DFT results

Compound	Space group	Functional	Remark	Energy of mixing from Co3Ge4 and Co3Si4 in the C2/m structure [meV/atom]
Co3SiGe3	Cm	RPA@r2SCAN	doubtful: the cell and its end members may not have kept one structure	7.175